Q: What does MVS give for the (100) Hf3NiGe2 surface in Pnma (thickness t = 10.6 Å)?
A: The workfunction is 4.3 eV.

Q: What does HSEsol give for the (100) MnAuAg surface in I4mm (thickness t = 6.6 Å) (remark: doubtful)?
A: The workfunction is 4.1 eV.

Q: What does PBEsol give for the (110) PdAuAgCu surface in P4mm (thickness t = 6.1 Å)?
A: The workfunction is 5.0 eV.

Q: What does r2SCAN give for a slab cut parallel to the (11-20) plane of Hf4InC2Sb (roughly 8 angstroms thick, using the ordered phase's crystallographic axes, outermost antimony atoms replaced by bismuth)?
A: The workfunction is 3.7 eV.

Task: estimate the PBEsol result for a slab cut parallel to the (110) plane of Sc2RuSn (roughly 9 angstroms thick, using the ordered phase's crystallographic axes, outermost ruthenium atoms replaced by nickel).
Answer: workfunction 3.8 eV

Q: What does PBEsol give for the (010) VMo surface in Pmmn (thickness t = 13.0 Å)?
A: The workfunction is 4.7 eV.

Q: What does PBEsol give for the (101) Zr4FeAg surface in P4/mcc (thickness t = 8.4 Å)?
A: The workfunction is 3.6 eV.

Task: estimate the PBEsol result for the (001) V11Ru surface in Immm (thickness t = 6.2 Å).
Answer: workfunction 4.9 eV

Q: What does r²SCAN+SOC give for the (100) HfTi2Ge2 surface in P4/mbm (thickness t = 10.4 Å)?
A: The workfunction is 4.0 eV.

Task: estimate the PBEsol result for a slab cut parallel to the (010) plane of ScAu5 (ca. 8 Å thick).
Answer: workfunction 4.6 eV

Task: estimate the r2SCAN result for a slab cut parallel to the (010) plane of MnIr5 (around 11 angstroms thick, outermost iridium swapped out for platinum) (remark: doubtful).
Answer: workfunction 5.3 eV

Task: estimate the HSE06 result for the (001) BaPdIn surface in P213 (thickness t = 10.7 Å).
Answer: workfunction 3.1 eV